Within HSE06, AgZn3GaS5 (P1) is found to have a calculated least direct gap of 2.86 eV and a calculated band gap with spin-orbit coupling of 2.85 eV.
Sr3SiO5 (I4/mcm) was studied in DD-r2SCANH with spin-orbit coupling, where its excess of the least direct gap over the band gap by DD-r2SCANH equals 0.02 eV.
HoRh4Si2(1 0 2) surface (Pnma) was studied in r2SCAN, where its work function equals 3.8 eV.
BiMoO4 (P-1) was studied in r2SCAN, where its shear modulus equals 46 GPa and its Young's modulus equals 114 GPa.
BiAuO2(0 0 1) surface (P2_1/m) was studied in r2SCAN, where its adsorption energy of H2O equals -0.44 eV.
A neutral Pd vacancy in Sr2Pd3In (R-3m) was studied in r2SCAN, where its change of the net moment by a vacancy equals 0.00 μB.
ordered Hf0.5Zr0.5Os(1 1 1) surface (Fm-3m) was studied in r2SCAN+rVV10, where its surface energy equals 3.3 J/m².
ordered FeGa0.2Al0.8(0 0 1) surface (P4/mmm) was studied in r2SCAN, where its work function equals 4.4 eV.
Within r2SCAN, Zr54Os17 (Immm) is found to have a density of 9.22 g/cm³, an energy above competing phases of 21 meV/atom, a cohesive energy of 6.55 eV/atom and a states at Fermi level of 0.82 per eV per atom.
BiPtS (P2_13) was studied in r2SCAN, where its shear modulus equals 36 GPa and its Young's modulus equals 96 GPa.
Sr2B2O5(0 0 1) surface (P2_1/c) was studied in the study of adsorption in HSE06 (starting from r2SCAN's structures), where its adsorption energy of H2O by HSE06 equals -0.59 eV, its adsorption energy of NH3 by HSE06 equals -0.46 eV and its adsorption energy of H2O less that of NH3 by HSE06 equals -0.13 eV.
Within r2SCAN, BaCuS3 (P2_1/c) is found to have a formation energy of -1.0 eV per atom.
Within r2SCAN+rVV10, Ag2HgSnSe4 (Pmn2_1) is found to have an elongation of the equilibrium shape of 1.4, a flatness of the equilibrium shape of 1.27, a mean surface energy of the equilibrium shape of 0.329 J/m², a formation energy of a 5 nm particle of -0.186 eV per atom and a sphericity of the equilibrium shape of 0.87.
MgPdIn (F-43m) was studied in r2SCAN+rVV10, where its net magnetic moment equals 0.0 μB per atom.
Sn4GeTe4Se (R3m) was studied in r2SCAN, where its net magnetic moment equals 0.0 μB per atom.
Within r2SCAN, LiPa3O8 (Pm-3m) is found to have an electronic permittivity by r2SCAN of 5.37.
Within r2SCAN, ZrCuZn5(1 0 0) surface (P4/mmm) is found to have a surface energy of 1.4 J/m².
Ti2Sn3O10 (Cmm2) was studied in the study of doping limits (r2SCAN, against HSE06's band edges), where its n-type doping limit below the conduction-band bottom equals -0.13 eV and its p-type doping limit above the valence-band top equals 1.43 eV.
Within r2SCAN+U, Ba16Mn7CrO32 (C2/m) is found to have a density of 6.31 g/cm³ and an energy above competing phases of 32 meV/atom.
Sr16Ni15MnO48 (Cm) was studied in r2SCAN+U, where its formation energy equals -1.9 eV per atom.
Er5As4Se (Immm) was studied in r2SCAN+rVV10, where its bulk modulus equals 90 GPa.
Pd8InSb2 (C2/m) was studied in r2SCAN, where its density equals 10.91 g/cm³, its energy above competing phases equals 43 meV/atom, its cohesive energy equals 4.10 eV/atom and its states at Fermi level equals 0.37 per eV per atom.
Within r2SCAN, NaAlSe2(1 0 1) surface (I-42d) is found to have a surface energy of 0.5 J/m².
Within r2SCAN, Ti5Mn7(10-10) surface (P-3m1) is found to have a surface energy of 2.1 J/m².
Within r2SCAN+rVV10, Zr15N16 (P-1) is found to have a formation energy of -2.0 eV per atom.
Within r2SCAN+rVV10, Y3GaN(3 1 0) surface (Pm-3m) is found to have a surface energy of 1.6 J/m².
La3Co (Pnma) was studied in r2SCAN, where its largest atomic moment equals 0.08 μB, its magnetisation equals 0.04 T and its size of the spin polarisation at Fermi level equals 25 %.
InAsTe3(0001) surface (R3m) was studied in r2SCAN, where its surface energy equals 0.1 J/m².
Within HSE06, BaPbO2 (C2/c) is found to have a calculated least direct gap of 2.50 eV.
Nd7Se8(1 0 0) surface (Fm-3m) was studied in r2SCAN, where its adsorption energy of whole H2 in r2SCAN equals -0.13 eV.
The (015) surface of Nb5GaC2 (Immm) was studied in r2SCAN, where its surface energy equals 2.3 J/m².
The (211) surface of Mg2SiO4 (Fd-3m) was studied in r2SCAN, where its surface energy equals 1.8 J/m².